First-principles data

| formula | symmetry | system | theory | remark | result |
|---|---|---|---|---|---|
| H-precovered Si(001)-(2×1), reaction site excepted, with one P atom as the nearest non-bonded top-layer neighbour of like type | - | reaction Ge2H6(g) → GeH3* + GeH3* (dissociative adsorption) at the two atoms of one dimer (bare Si and bare Si), P not H-terminated, 2.36 nm² slab cell | rev-vdW-DF2//r2SCAN+rVV10 | not checked against measurements | adsorption energy before reaction (negative if bound) -0.55 eV; reaction energy (from the separated reactants to the product) -2.50 eV |
| a-In–Ga–Zn–O with cation ratio In:Ga:Zn = 2:2:1 | - | O atom (bonded to 1 In, 1 Ga and 1 Zn at 1.88 to 2.07 Å), sample 3, generated by quenching, no defect introduced | r²SCAN | such values missed their lab check; a learned potential made the glass | quadrupole coupling C_Q of ¹⁷O 5.68 MHz; field-gradient asymmetry η 0.63 |
| initially bare m-ZrO2(-111) after substitution of 0.8 O/nm² by 2 F per O removed | - | 1.33 nm² slab cell | r2SCAN+rVV10 | - | shift of the vacuum level from the unmodified surface (against the potential deep in the slab) 0.07 eV |
| Ru(0001), with a quarter layer of O in hcp hollows (2×2) | - | C atom (bonded to H, 2 C and Co; one of 9 alike) of intact adsorbed CoCp2, coverage 0.99 per nm² | r2SCAN ΔSCF on r2SCAN+rVV10 geometries | its lab check passed, but had no case like this; the hole is probably overscreened in this small cell | core-level C 1s binding energy (from the Fermi level, calibrated to one measured line) 285.39 eV |
| gaseous HfF4(NMe3) | - | name: tetrafluoro(trimethylamine)hafnium | r2SCAN-D4//ωB97X-D3(BJ) | not checked against measurements | vertical ionization energy 10.32 eV; adiabatic ionization energy (the cation is in loosely held pieces) 8.46 eV |
| GaMe3 adsorbed on bare NiSi(010), in the setting Pnma, whose b is the shortest axis | - | not dissociated, surface concentration 0.89E14 cm-2 | r2SCAN+rVV10 | the thin slab distorts; the surface is metastable, as it has a lower form; at best metastable, as a reacted form is lower in r2SCAN+rVV10 | net Bader charge on the adsorbate -0.09 e; work function change on adsorption -0.29 eV |
| the gas-phase dissociative electron attachment e⁻ + InMePh → InMe + Ph⁻ | - | - | r2SCAN-D4//ωB97X-D3(BJ) | not checked against measurements | thermochemical threshold energy at 0 K 0.63 eV |
| an O vacancy with added S near the interface of amorphous Al2O3 on amorphous InGaZnO4 | - | 0.4 Å into the amorphous Al2O3 from interface 2 | HSE | one site in one model; its depth differs with its charge | net spin moment (charge state +4) 0.00 μB; length of the S atom's shortest bond, to O (charge state +4) 1.603 Å; intrinsic atomic orbital (IAO) charge of the S atom (charge state +4) 0.96 e |
| Cu2O(100) with 5.6 bridging OH per nm² (a model of copper's native oxide) | - | reaction O-H* + MoCl5 → O-MoCl4* + HCl at a full inhibitor layer of (dimethylamino)trimethylsilane (bound by SiMe3(NMe2) + H* → SiC3H9* + C2H7N; 2.8 per nm²), 1.43 nm² cell, gas at 10 Pa | transition-state theory on rev-vdW-DF2//r2SCAN+rVV10 | not checked against measurements; an unconfirmed saddle; with estimated vibrations | log10 of the reaction probability per collision (400 °C) -15.9 |
| LaRuSi2 | P2_1/m | relaxed using the r2SCAN functional, b the shortest axis and c the longest | r2SCAN+SOC + Boltzmann transport with a constant mean free path | not checked against measurements | transverse orbital magnetoresistance Δρ/ρ (averaged over three axes, with field times mean free path at 100 T nm) 1.1 %; transverse orbital magnetoresistance Δρ/ρ (averaged over three axes, with field times mean free path at 1000 T nm) 33 %; longitudinal orbital magnetoresistance Δρ/ρ (averaged over three axes, with field times mean free path at 100 T nm) 0.52 %; longitudinal orbital magnetoresistance Δρ/ρ (averaged over three axes, with field times mean free path at 1000 T nm) 13 % |
| amorphous In-Ga oxide (In:Ga = 3:1) | - | O atom (bonded to 4 In; 3.43 Å from the defect) at an O vacancy (charge +2; the missing O was bonded to 2 In and 1 Ga; nearest metals In at 2.5 Å, In at 2.6 Å, Ga at 2.9 Å, Ga at 3.1 Å and In at 3.5 Å) | r²SCAN | such values missed their lab check; a learned potential made the glass | quadrupole coupling C_Q of ¹⁷O -3.81 MHz; field-gradient asymmetry η 0.21 |
| a-SiO2 (4.1 OH/nm²) | - | methoxo(methyl)bis(methylcyclopentadienyl)hafnium adsorbed on a full inhibitor layer of acetic acid (bound by AcOH + OH* → C2H3O2* + H2O; 3.4 per nm²), less one molecule per cell,, in-plane cell area 1.45 nm² | transition-state theory on ωB97M-V//r2SCAN+rVV10 | not checked against measurements; one patch of a glass that a learned potential made; the slab has a lower form; with estimated vibrations | Arrhenius activation energy of molecular desorption (250 °C) 1.04 eV; log10 of the rate constant of molecular desorption in s⁻¹ (150 °C) 6.4; log10 of the rate constant of molecular desorption in s⁻¹ (250 °C) 8.8; log10 of the rate constant of molecular desorption in s⁻¹ (350 °C) 10.3 |
| H3PO4-assisted hydrolysis of the Si–N bond of Si(NH2)2-NH in the Si(NH2)2NH(SiH2NH) ring (a silicon nitride cluster model) in aqueous solution | - | with 3 extra explicit water molecules and 1 M etchant, via an associative route | ωB97M-V/C-PCM//B3LYP-D4 | this method missed its lab check | Gibbs energy of the product complex relative to the separated reactants (25 °C) -135.7 kJ/mol |
| CsCl-type RuAl bicrystal with S-for-Ru substitution at its Σ5 (310)[001] symmetric tilt boundary | - | solute coverage 1.18 atoms/nm² | LAK + Landauer transport | the same calculation in r2SCAN missed its lab check on pure metals' clean boundaries; may not be converged | specific resistance added to the clean boundary's -0.25 fΩ m²; specific resistance 2.32 fΩ m²; mean electron reflection probability 75.1 %; Landauer conductance per area 0.3237 ×10¹⁵ S/m² |
| NbN | P-6m2 | Mo migration by the interstitial mechanism | RPBE on r2SCAN geometries | not checked against measurements | migration barrier (along [001]) 1.80 eV; migration barrier (in all three dimensions) 2.08 eV; solution energy at the highest saddle (against bulk Mo) 12.85 eV |
| glassy In2O3 | - | O atom (bonded to 4 In; 3.06 Å from the defect) (the higher in coupling of 2 such) at an O vacancy holding two H (charge 0; as two H on metals; the missing O was bonded to 4 In; nearest metals In at 2.1 Å, In at 2.4 Å, In at 2.7 Å, In at 2.8 Å and In at 3.5 Å) | HSE06 on r2SCAN geometries | such values missed their lab check; a learned potential made the glass; includes a lasting rearrangement of the glass | quadrupole coupling C_Q of ¹⁷O 2.58 MHz |
| monoclinic (P21/c) HfO2 with N on 1.56% of the anion sites and F on 1.56% of the anion sites | - | stress-free, Hf32O62NF cell | HSE | not checked against measurements | calculated band gap (counting any defect levels) 5.43 eV |
| InP | - | Cl_i center | DD-RSH-CAM | - | distance from the Cl atom to its nearest neighbour, P (charge +1) 2.17 Å; distance from the Cl atom to its nearest neighbour, In (charge -1) 2.58 Å |
| reactant complex of the gas-phase abstraction CuCl + CH3 → Cu + CH3Cl | - | spin doublet | r2SCAN-D4//ωB97X-D3(BJ) | not checked against measurements | enthalpy at 298 K relative to the separated reactants -147.9 kJ/mol |
| a-HfO2 (6.7 OH/nm²) | - | C atom (bonded to 3 H and N; one of 2 alike) of intact adsorbed SiMe3(NMe2), at a coverage of 0.84/nm² | r2SCAN on r2SCAN+rVV10 geometries | one small patch, and a learned potential made the glass | Bader charge of C (ground state) 0.32 e; Bader charge of C (with the core hole, counting its charge) -0.79 e; adsorbate's gain of Bader electrons with the core hole (which overstates the charge transfer) 0.11; range of the initial-state C 1s shifts over the like atoms (highest less lowest) 0.13 eV |
| MgCu4In | F-43m | cell and coordinates from the r²SCAN meta-GGA | LAK | - | ballistic conductance per area (across the (001) plane) 0.851 ×10¹⁵ S/m²; ballistic conductance per area (across the (110) plane) 0.897 ×10¹⁵ S/m²; ballistic conductance per area (across the (111) plane) 0.855 ×10¹⁵ S/m² |
| Al3Ni | Pnma | 0.2 at% Al above stoichiometry | r2SCAN + transition-state theory with r2SCAN vibrations | this method missed its lab check on diffusion in compounds; leaves out a mechanism that could be faster; a lower path may exist | Arrhenius activation energy at 300 °C of the net-transport (not tracer) diffusivity of whole formula units (along b) 2.40 eV; log10 of the net-transport (not tracer) diffusivity of whole formula units in cm²/s at 100 °C (along b) -34.3; log10 of the net-transport (not tracer) diffusivity of whole formula units in cm²/s at 300 °C (along b) -23.0; log10 of the net-transport (not tracer) diffusivity of whole formula units in cm²/s at 400 °C (along b) -19.9; prefactor of the net-transport (not tracer) diffusivity of whole formula units (along b) 0.01 cm²/s; activation volume of the net-transport (not tracer) diffusivity of whole formula units (along b) 0.37 atomic volumes |
| Mo | Im-3m | in shear on (112) along [11-1], other stresses relaxed | GGA-PBEsol | - | true shear stress (at 1.4% shear strain) 1.95 GPa; true shear stress (at 3.5% shear strain) 4.79 GPa; true shear stress (at 7% shear strain) 9.14 GPa; true shear stress (at 10.5% shear strain) 12.6 GPa; true shear stress (at 14% shear strain) 15.3 GPa; true shear stress (at 17.5% shear strain) 17.1 GPa |
| amorphous Si3N4 with surface densities of 4.3 NH2 and 4.3 NH per nm² | - | reaction N-H* + HfCp(NMe2)3 → N-Hf(C5H5)(NMe2)2* + HNMe2 (HfCp(NMe2)3 = (cyclopentadienyl)tris(dimethylamido)hafnium) at a full inhibitor layer of 2,2,6,6-tetramethyl-3,5-heptanedione (enol) (bound by Hthd + NH2* → C11H19O2* + NH3; 1.7 per nm²), less one molecule per cell,, 1.16 nm² supercell, gas pressure 10 Pa | transition-state theory on rev-vdW-DF2//r2SCAN+rVV10 | not checked against measurements; its edge-sharing tetrahedra may be unusually reactive; one patch of a glass that a learned potential made; the reference layer relaxed to a lower form; the slab has a lower form; with estimated vibrations | Arrhenius activation energy of the reaction from the adsorbed state (250 °C) 1.04 eV; log10 of the rate constant of the reaction from the adsorbed state in s⁻¹ (250 °C) 0.4; log10 of the reverse rate constant in s⁻¹ (250 °C) 11.0; log10 of the reaction probability per collision (250 °C) -11.8 |
| gaseous AlH2(SiH3) | - | name: dihydrido(silyl)aluminium | ωB97M-V//ωB97X-D3(BJ) | not checked against measurements | vertical ionization energy 9.83 eV; adiabatic ionization energy 8.93 eV; vertical electron affinity 0.46 eV; adiabatic electron affinity 0.72 eV; anion vertical detachment energy 1.31 eV |
| TiSi2 | Cmcm | C_Si center, Si 4c site with nearest-neighbor Si at 2.51 Å | RPBE | not checked against measurements | formation energy relative to that of C's most stable site (extreme Ti-rich limit, where a native defect costs no energy) 1.11 eV; formation energy relative to that of C's most stable site (extreme Si-rich limit, where a native defect costs no energy) 1.80 eV; formation energy relative to that of C's most stable site (chemical potentials midway between their two extremes) 1.11 eV |
| isolated neutral Li–Te diatomic system | - | lowest state found, classical two-body scattering using the repulsive portion of V(R), COM collision energy | scalar-relativistic PBE0 | not checked against measurements | momentum-transfer cross section (at 100 eV) 2.27 Å²; momentum-transfer cross section (at 300 eV) 1.20 Å²; momentum-transfer cross section (at 1000 eV) 0.501 Å²; momentum-transfer cross section (at 3000 eV) 0.199 Å² |
| SiCl3N(C(CH3)(NCH3))(CH3)* → SiCl2N(C(CH3)(NCH3))(CH3)* + Cl* on the Si-terminated NiSi2(111) surface | - | - | optB88-vdW//rev-vdW-DF2 | the same calculation in rev-vdW-DF2 missed its lab check; a lower, chelated state may have been missed; the saddle is mainly another motion than the bond's breaking | activation barrier from the adsorbed reactant 0.30 eV |
| aqueous cleavage of the Si-O bond of Si(CH2Cl)(OH)2-OSiH3 (a cluster model of a low-k film or a silane's monolayer) by H3PO4 | - | with 3 extra explicit water molecules and 1 M etchant, via an associative route | ωB97M-V/SMD//B3LYP-D4 | this method missed its lab check | electronic energy of the reactant complex relative to the separated reactants -49.8 kJ/mol; electronic energy of the first transition state relative to the separated reactants (Si-O forms) -18.9 kJ/mol; electronic energy of the intermediate relative to the separated reactants (adduct) -21.3 kJ/mol; electronic energy of the second transition state relative to the separated reactants (Si-O breaks and H transfer) 12.9 kJ/mol; electronic energy of the product complex relative to the separated reactants -38.4 kJ/mol |
| 4-layer stack of BN in Ab Bc Ab Bc stacking | - | stacking listed bottom to top, anions in uppercase | rev-vdW-DF2 with spin-orbit coupling | not checked against measurements | mean electrostatic potential at layer 2's atoms minus layer 1's (from the bottom) 156.9 mV; mean electrostatic potential at layer 3's atoms minus layer 2's (from the bottom) -130.2 mV; mean electrostatic potential at layer 4's atoms minus layer 3's (from the bottom) 102.9 mV |
| the gas-phase ligand exchange Al(CH3)2Cl + Al(CH3)2Cl → Al(CH3)Cl2 + Al(CH3)3 | - | - | collision-limit rate theory on r2SCAN-D4//ωB97X-D3(BJ) | not checked against measurements; no saddle was found, and the real rate may be far lower | log10 of an upper bound on the rate constant in cm³ molecule⁻¹ s⁻¹ (100 °C, high-pressure limit) -12.4; log10 of an upper bound on the rate constant in cm³ molecule⁻¹ s⁻¹ (200 °C, high-pressure limit) -11.8; log10 of an upper bound on the rate constant in cm³ molecule⁻¹ s⁻¹ (300 °C, high-pressure limit) -11.4; log10 of an upper bound on the rate constant in cm³ molecule⁻¹ s⁻¹ (400 °C, high-pressure limit) -11.2 |
| solution reaction HCl + Sn(OH)2(CH3)(OSn(OH)2(CH3)) → SnCl(OH)2(CH3) + Sn(OH)3(CH3) (solvent: water) | - | 1 mol dm⁻³ in pure water, undissociated forms, no explicit solvent | ωB97M-V/C-PCM//B3LYP-D4 | checked against only a few measurements | Gibbs energy of reaction at 25 °C -67.1 kJ/mol |